Calculated properties

formula & space group & system & functional & result \\
\hline
(10-11)-oriented hexagonal NiSn surface & P6/mmm & t_film = 11.4 Å & r2SCAN+rVV10 & N(E) within ~0.2 eV of EF 0.608 states/eV per atom \\
ScAgSn & P-6m2 & (11-20) surface, 7.0 Å film & DFT (r2SCAN) & N(E) within ~0.2 eV of EF 0.711 states/eV per atom \\
(10-10)-oriented trigonal Mg3RhAg2 surface & P-3m1 & t_film = 11.8 Å & HISS & N(E) within ~0.2 eV of EF 0.295 states/eV per atom \\
YRh2Bi2 & Pmmn & - & DFT (r2SCAN) & N(E) within ~0.2 eV of EF 0.569 states/eV per atom \\
Sc2Ir6B & Fm-3m & (111) surface, 13.8 Å film & OFR2 & N(E) within ~0.2 eV of EF 0.711 states/eV per atom \\
MgScNi & Cmcm & (001) surface, 3.8 Å film & DFT (r2SCAN) & N(E) within ~0.2 eV of EF 0.841 states/eV per atom \\
Au5Al & - & (10-10)-oriented film, ~13 Å slab cut parallel to {11-20} of the hexagonal parent structure, with Ag occupying the outermost Au sites & hybrid DFT (HSE06) & N(E) within ~0.2 eV of EF 0.311 states/eV per atom \\
GdCuGa3 & I4mm & (100) surface, 8.2 Å film & hybrid DFT (HSE06) & N(E) within ~0.2 eV of EF 0.351 states/eV per atom; electron spin polarization in an energy window around EF -15.70 %; largest atomic spin magnetic moment 7.152 μ_B \\